formula  symmetry  system  method  remark  ionisation energy [eV]
monoclinic Ba3 K1 Mg1 N8 Ta3  P21/c, monoclinic  (10-2) surface  DFT-r2SCAN  -  2.72
orthorhombic perovskite ScAlO3  -  (112) surface  DFT-r2SCAN  -  6.84
anatase-type ZrO2  -  (101) surface  DFT-r2SCAN  -  7.45
monoclinic Mo1 O6 W1  P21/c, monoclinic  (001) surface  DFT-r2SCAN  -  8.08
CuScS2  C2/m  (10-1) surface  DFT-r2SCAN  -  4.94
orthorhombic Na5 Nd1 O4  Immm, orthorhombic  (011) surface  DFT-r2SCAN  4f levels left out  2.47
orthorhombic Ba3 Bi1 Li1 Te2  Cmce, orthorhombic  (100) surface  r²SCAN+rVV10  -  3.14
UB4O8  C2/c  (310) surface  DFT-r2SCAN  -  5.37